Simulation summary

When the (10-10) surface of hcp Ir (P63/mmc) (7.1 Å film) is calculated with r²SCAN+rVV10, the density of states within about 0.2 eV of the Fermi level is 1.351 states/eV per atom.
We ran r2SCAN on B2 ZrRu and found that its density of states within about 0.2 eV of the Fermi level is 0.258 states/eV per atom and its mean Fermi velocity is 7.454 10⁵ m/s.
We ran PBEsol on the (110) surface of B2 CoFe (Pm-3m) (10.0 Å film) and found that its density of states within about 0.2 eV of the Fermi level is 0.686 states/eV per atom, its spin polarisation near the Fermi level is -54.72 % and its largest spin moment on one atom is 2.879 μB.
When the (100) surface of epsilon-Ag$_3$Sn (#59) (4.8 Å film) is calculated with LDA, the density of states within about 0.2 eV of the Fermi level is 0.470 states/eV per atom.
We ran LDA on the (110) surface of MoN (I4/mmm) (8.0 Å film) and found that its density of states within about 0.2 eV of the Fermi level is 0.490 states/eV per atom.
We ran PBE on a film, in (110) orientation, of PtAl (about 13 Å thick) and found that its density of states within about 0.2 eV of the Fermi level is 0.363 states/eV per atom.
We ran PBE on the (001) surface of Pd (9.7 Å film) and found that its density of states within about 0.2 eV of the Fermi level is 2.063 states/eV per atom.
We ran PBEsol on the (110) surface of MnFePdNi (#25) (6.4 Å film) and found that its density of states within about 0.2 eV of the Fermi level is 0.880 states/eV per atom, its spin polarisation near the Fermi level is -63.17 % and its largest spin moment on one atom is 3.672 μB.
When VNbC$_2$ (#187) is calculated with PBEsol, the density of states within about 0.2 eV of the Fermi level is 0.488 states/eV per atom and the mean Fermi velocity is 4.353 10⁵ m/s.
We ran rVV10 on a (11-20) film of TiO (about 8 Å thick, with Co for the outermost Ti) and found that its density of states within about 0.2 eV of the Fermi level is 0.420 states/eV per atom, its spin polarisation near the Fermi level is -30.96 % and its largest spin moment on one atom is 1.337 μB.
We ran PBE on a film, in (001) orientation, of NiH (about 7 Å thick) (remark: doubtful) and found that its density of states within about 0.2 eV of the Fermi level is 0.543 states/eV per atom.
When the (010) surface of MoAl$_2$ (#65) (6.1 Å film) is calculated with PW91, the density of states within about 0.2 eV of the Fermi level is 0.867 states/eV per atom.
We ran PBEsol on the (010) surface of Pt$_2$Si (#62) (5.5 Å film) (remark: doubtful) and found that its density of states within about 0.2 eV of the Fermi level is 0.344 states/eV per atom.
When the (001) surface of Cu3Al2 (C2/m) (8.5 Å film) is calculated with PBE, the density of states within about 0.2 eV of the Fermi level is 0.343 states/eV per atom.
We ran PBE on Ta$_2$NbN$_3$ (#189) and found that its density of states within about 0.2 eV of the Fermi level is 0.044 states/eV per atom.
We ran r2SCAN on the (010) surface of TaW$_2$Mo (#35) (9.0 Å film) and found that its density of states within about 0.2 eV of the Fermi level is 0.604 states/eV per atom.